At the r2SCAN+U level, CaCrF5 [C2/c] shows a theoretical density of 3.14 g/cm³ and an energy above the lowest-energy combination of other phases of 7 meV/atom.
According to r2SCAN, stillwellite-type CaBPO5 has a theoretical density of 3.16 g/cm³, an energy above the lowest-energy combination of other phases of -7 meV/atom and an atomisation energy per atom of 6.10 eV atom⁻¹. As measured, it has a density of 3.15 g/cm³ (trigonal, X-ray density).
According to r2SCAN, NaCuSe2 [Pnnm] has a theoretical density of 4.49 g/cm³, an energy above the lowest-energy combination of other phases of 11 meV/atom and an atomisation energy per atom of 3.11 eV atom⁻¹.
At the r2SCAN+rVV10 level, CuCd2AlTe4 [I-42m] shows a theoretical density of 5.60 g/cm³, an energy above the lowest-energy combination of other phases of 14 meV/atom and an atomisation energy per atom of 3.01 eV atom⁻¹.
At the r2SCAN+rVV10 level, monoclinic ZnAs2 shows a theoretical density of 5.19 g/cm³, an energy above the lowest-energy combination of other phases of -73 meV/atom and an atomisation energy per atom of 2.80 eV atom⁻¹. Measurements on ZnAs2 (P21/c) find a density of 5.08 g/cm³.
At the r2SCAN level, NbRuBe4 [F-43m] shows a theoretical density of 6.17 g/cm³, an energy above the lowest-energy combination of other phases of -58 meV/atom, an atomisation energy per atom of 5.09 eV atom⁻¹ and a total DOS at the Fermi energy of 0.27 per eV per atom.
At the r2SCAN+rVV10 level, KCaSiO3(OH) [P21] shows a theoretical density of 2.86 g/cm³, an energy above the lowest-energy combination of other phases of 18 meV/atom and an atomisation energy per atom of 5.36 eV atom⁻¹.
According to OFR2, Ni3Zn [I4/mmm] has a theoretical density of 9.21 g/cm³ and a total DOS at the Fermi energy of 1.20 per eV per atom.